Simulation summary

Hf2 N5 Ti1 Zr2 (R3m), Pb replacing Hf (Pb_Hf) (site 2 of 2), 1 in 8 by r²SCAN => D(E) averaged from about 0.4 eV below to about 0.4 eV above EF 0.307 states/eV per atom
N5 Nb4 Ta1 (P-6m2), neutral N vacancy (V_N) (site 3 of 3), 40-atom cell by PBEsol => D(E) averaged from about 0.4 eV below to about 0.4 eV above EF 0.241 states/eV per atom
Ba1 O3 Ta1 (Pm-3m), Nb replacing Ta (Nb_Ta), 25% Nb by PBEsol => D(E) averaged from about 0.4 eV below to about 0.4 eV above EF 0.238 states/eV per atom
TeS3 (Im-3m) by rSCAN => D(E) averaged from about 0.4 eV below to about 0.4 eV above EF 0.595 states/eV per atom
CuIn2Te4 (I-4), Zn substituting for In (site 1 of 2), 1 in 10 by PBE+D3(BJ) (remark: doubtful) => D(E) averaged from about 0.4 eV below to about 0.4 eV above EF 0.478 states/eV per atom
Ge3 Pt8 Si5 (Cm), As replacing Si (As_Si) (next to 6 Pt and 2 Si), 20% As by PBEsol => D(E) averaged from about 0.4 eV below to about 0.4 eV above EF 0.305 states/eV per atom
Al2 Cu2 Rh1 (R3m), Si replacing Al (Si_Al) (next to 6 Al, 3 Cu and 3 Rh), 7.14% Si by PBEsol => D(E) averaged from about 0.4 eV below to about 0.4 eV above EF 0.472 states/eV per atom
Mo3Al8 (C2/m), neutral Al vacancy (site 1 of 4), 33-atom cell by r2SCAN+D3(BJ)-ATM => D(E) averaged from about 0.4 eV below to about 0.4 eV above EF 0.324 states/eV per atom
Ba3 P1 (P-31m), K replacing Ba (K_Ba), 1 in 18 by r2SCAN+SOC => D(E) averaged from about 0.4 eV below to about 0.4 eV above EF 0.989 states/eV per atom
C49-TiSi2, neutral Si vacancy (V_Si) (8-fold site), 30-atom cell by r²SCAN => D(E) averaged from about 0.4 eV below to about 0.4 eV above EF 0.307 states/eV per atom
Ir7 Sc4 Si6 (Im-3m) by rev-vdW-DF2 => D(E) averaged from about 0.4 eV below to about 0.4 eV above EF 0.438 states/eV per atom
C3 Ta2 V1 (C2/m), Pb replacing Ta (Pb_Ta), 1 in 10 by rev-vdW-DF2 => D(E) averaged from about 0.4 eV below to about 0.4 eV above EF 0.386 states/eV per atom
Se4 Ti1 Zr1 (P2/m), under +2.4% of biaxial strain in the (100) plane by r²SCAN => D(E) averaged from about 0.4 eV below to about 0.4 eV above EF 0.157 states/eV per atom
Al1 Ge1 Mo1 (P3212) by PBE => D(E) averaged from about 0.4 eV below to about 0.4 eV above EF 0.485 states/eV per atom
Hf4 S6 Ta1 Te4 (P-3m1), Cl replacing Te (Cl_Te) (site 2 of 2), 1 in 16 by r2SCAN+D3(BJ) => D(E) averaged from about 0.4 eV below to about 0.4 eV above EF 0.339 states/eV per atom
Hf3 N5 Zr2 (Immm), C replacing N (C_N) (site 3 of 3), 20% C by PBE => D(E) averaged from about 0.4 eV below to about 0.4 eV above EF 0.292 states/eV per atom
Mo1 Nb2 S8 W1 (Pmm2) by r2SCAN+rVV10 => D(E) averaged from about 0.4 eV below to about 0.4 eV above EF 0.367 states/eV per atom
hcp Ag (P63/mmc), neutral C interstitial (C_i), 36-atom cell by PBEsol => D(E) averaged from about 0.4 eV below to about 0.4 eV above EF 0.280 states/eV per atom
C3 Nb1 Ta5 (Cm), vanadium replacing Ta (site 1 of 5), 20% V by PBEsol => D(E) averaged from about 0.4 eV below to about 0.4 eV above EF 0.396 states/eV per atom
Nb2WCN2 (P3m1), neutral C vacancy, 24-atom cell by r2SCAN+D3(BJ) => D(E) averaged from about 0.4 eV below to about 0.4 eV above EF 0.319 states/eV per atom
Sb2Te3 (Immm), Bi substituting for Te (site 2 of 4), 16.7% Bi by PBEsol => D(E) averaged from about 0.4 eV below to about 0.4 eV above EF 0.557 states/eV per atom
Ge1 Hf2 Si1 (Pmmm) by LDA (VWN) => D(E) averaged from about 0.4 eV below to about 0.4 eV above EF 0.472 states/eV per atom
Bi1 Sb3 Te6 (Cm) by PBE+rVV10L (remark: doubtful: the average over energy may be far from the value at the Fermi level itself, and can even change the other way) => D(E) averaged from about 0.4 eV below to about 0.4 eV above EF 0.104 states/eV per atom
Al3 Ni1 Pt1 (Cm), neutral Pt vacancy (V_Pt), under -0.5% of biaxial strain in the (11-20) plane, 30-atom cell by r2SCAN+rVV10 => D(E) averaged from about 0.4 eV below to about 0.4 eV above EF 0.255 states/eV per atom